Sr2LaRuO6 in R-3, neutral V(O) defect, relative to the pure elements, supercell of 30 atoms; r2SCAN meta-GGA (remark: not the ground state; doubtful: it includes the strain energy of another functional's geometry); E$_{f}$ 3.9 eV
Sn$_{2}$S$_{2}$SeTe in P3m1, neutral selenium on the sulfur site (SeS) (site 1 of 4), 36-atom host supercell, chemical potentials taken from the elemental phases; r2SCAN+rVV10; E$_{f}$ 0.2 eV
Si$_{2}$CGe in R3m, neutral carbon on the germanium site (CGe), 28-atom host supercell, chemical potentials taken from the elemental phases; r2SCAN meta-GGA (remark: doubtful: it includes the strain energy of another functional's geometry); E$_{f}$ 4.8 eV
boron nitride in P$\bar{6}$m2, neutral lithium interstitial ($\mathrm{Li_{i}}$), 48-atom host supercell, B-rich regime; rev-vdW-DF2; E$_{f}$ 1.9 eV
TiNbCN in P4/mmm, neutral nitrogen-site vacancy (VN), 32-atom host supercell, chemical potentials taken from the elemental phases; DFT (PBEsol) (remark: doubtful); E$_{f}$ 2.7 eV
Cu$_{2}$InAlO$_{4}$ in P$\bar{3}$m1, neutral copper on the indium site (CuIn), 32-atom host supercell, chemical potentials taken from the elemental phases; SevenNet-l3i5 (machine-learned potential); E$_{f}$ 2.2 eV
Sr5Si3 in I4/mcm, neutral Si vacancy (9-fold site), 32-atom cell, Si-rich; DFT (PBEsol); E$_{f}$ 1.6 eV
MnP-type platinum silicide, neutral silicon-site vacancy (VSi), 32-atom host supercell, Si-rich regime; SCAN (remark: doubtful: it includes the strain energy of another functional's geometry); E$_{f}$ 1.1 eV
Heusler MnCo$_{2}$Si, neutral cobalt-site vacancy (VCo), 32-atom host supercell, chemical potentials taken from the elemental phases; r2SCAN meta-GGA (remark: doubtful: it includes the strain energy of another functional's geometry); E$_{f}$ 1.2 eV
Au$_{2}$Bi in Fd$\bar{3}$m, neutral bismuth on the gold site (BiAu), 24-atom host supercell, Bi-rich regime; DFT (PBE) (remark: doubtful); E$_{f}$ 1.3 eV
zinc-blende boron phosphide, neutral phosphorus on the boron site (PB), 32-atom host supercell, B-rich regime; MACE-MPA-0 (machine-learned potential); E$_{f}$ 2.8 eV
Zr3WTiC5 in R3m, neutral W-on-Zr antisite (site 2 of 3), 30-atom cell, from the pure elements; r2SCAN+SOC (remark: doubtful: it includes the strain energy of another functional's geometry); E$_{f}$ 1.8 eV
Co$_{3}$NiSi$_{8}$ in I4/mmm, neutral nickel on the cobalt site (NiCo) (site 1 of 2), 24-atom host supercell, chemical potentials taken from the elemental phases; DFT (PBE); E$_{f}$ 0.1 eV
CoNiSi4 in P4/mmm, neutral Ni-on-Co antisite, 24-atom cell, from the pure elements; DFT (PBE) (remark: doubtful: it includes the strain energy of another functional's geometry); E$_{f}$ 0.3 eV
TiTaNbC$_{3}$ in I4mm, neutral carbon-site vacancy (VC) (next to 1 Nb, 1 Ta and 4 Ti), 30-atom host supercell, chemical potentials taken from the elemental phases; r2SCAN meta-GGA; E$_{f}$ 0.9 eV
Ir$_{4}$SiGe$_{3}$ in R3, neutral silicon on the germanium site (SiGe), 32-atom host supercell, chemical potentials taken from the elemental phases; DFT (PBEsol); E$_{f}$ -0.9 eV
Ga$_{5}$PAs$_{4}$ in Cm, neutral gallium-site vacancy (VGa) (site 2 of 5), 30-atom host supercell, chemical potentials taken from the elemental phases; PET-OMat-S+D3(BJ) (machine-learned potential); E$_{f}$ 3.0 eV
GaAl$_{4}$As$_{5}$ in Imm2, neutral arsenic-site vacancy (VAs) (next to 3 Al and 1 Ga), 30-atom host supercell, chemical potentials taken from the elemental phases; DFT-LDA; E$_{f}$ 3.8 eV
Mg$_{2}$GeSiO$_{6}$ in R3, neutral magnesium on the germanium site (MgGe), 40-atom host supercell, chemical potentials taken from the elemental phases; MACE-MPA-0+D3(BJ) (machine-learned potential); E$_{f}$ 1.5 eV
Cs$_{4}$Au$_{6}$S$_{5}$ in P31m, neutral gold-site vacancy (VAu), 30-atom host supercell, chemical potentials taken from the elemental phases; PET-OMat-S (machine-learned potential); E$_{f}$ 1.0 eV
CdHg2SeTe2 in P3m1, neutral Cd vacancy, 24-atom cell, from the pure elements; r2SCAN+D3(BJ)-ATM; E$_{f}$ 2.6 eV
In$_{5}$P$_{2}$AsSb$_{2}$ in Cm, neutral antimony-site vacancy (VSb) (site 1 of 2), 30-atom host supercell, chemical potentials taken from the elemental phases; SevenNet-0 (machine-learned potential); E$_{f}$ 1.1 eV
SnGeO4 in Cmmm, neutral Ge-on-Sn antisite, 24-atom cell, from the pure elements; DFT (PBEsol); E$_{f}$ 0.1 eV
HfTi$_{3}$O$_{8}$ in P$\bar{4}$m2, neutral hafnium-site vacancy (VHf), 48-atom host supercell, chemical potentials taken from the elemental phases; DFT (PBEsol); E$_{f}$ 17.0 eV